Simulation summary

## a single Fe adatom on monolayer h-BN, unreacted with the surface
HSE06+D3(BJ)//r2SCAN+rVV10 results
remark: the same calculation in r2SCAN+rVV10 missed its lab check
adatom adsorption energy vs. free atom, sign chosen so that positive means bound: 0.04 eV

## single rhenium adatom on a bare ZrN(100) surface, unreacted adsorbed state
GGA-PBEsol results
remark: the same calculation in r2SCAN+rVV10 missed its lab check
adatom adsorption energy vs. free atom, sign chosen so that positive means bound: 4.82 eV

## single Ag adatom on bare rutile TiO2(110), unreacted adsorbed state
rev-vdW-DF2 results
remark: the same calculation in r2SCAN+rVV10 missed its lab check; depends on the slab's thickness
adatom adsorption energy vs. free atom, sign chosen so that positive means bound: 0.82 eV

## single niobium adatom on the (111) surface of TiN with a full monolayer of fluorine where the next nitrogen layer would be, not restricted to non-reactive adsorption
RPBE results
remark: the same calculation in r2SCAN+rVV10 missed its lab check; it reacts with the surface, and a lower structure may well be missing; an idealized termination
adatom adsorption energy vs. free atom, sign chosen so that positive means bound: 2.57 eV

## single nickel adatom on a bare RuO2(110) surface, unreacted adsorbed state
RPBE results
remark: the same calculation in r2SCAN+rVV10 missed its lab check; the slab's magnetism may be an artefact
adatom adsorption energy vs. free atom, sign chosen so that positive means bound: 2.63 eV

## a single Pd adatom on monolayer MoTe2, unreacted with the surface
GGA-PBEsol results
remark: the same calculation in r2SCAN+rVV10 missed its lab check
adatom adsorption energy vs. free atom, sign chosen so that positive means bound: 2.95 eV

## single nickel adatom on a bare TiC(100) surface, unreacted adsorbed state
RPBE results
remark: the same calculation in r2SCAN+rVV10 missed its lab check
adatom adsorption energy vs. free atom, sign chosen so that positive means bound: 2.83 eV

## single Ni adatom on clean Si(100)-p(2×2) with buckled dimers, unreacted adsorbed state
rev-vdW-DF2 results
remark: the same calculation in r2SCAN+rVV10 missed its lab check; may include a change of the surface itself; an atom lies within the surface; the program warned about an electronic state
adatom adsorption energy vs. free atom, sign chosen so that positive means bound: 5.32 eV

## individual palladium adatom on the surface of monolayer 1T-PtSe2, unreacted adsorbed state
GGA-PBEsol results
remark: the same calculation in r2SCAN+rVV10 missed its lab check
adatom adsorption energy vs. free atom, sign chosen so that positive means bound: 2.84 eV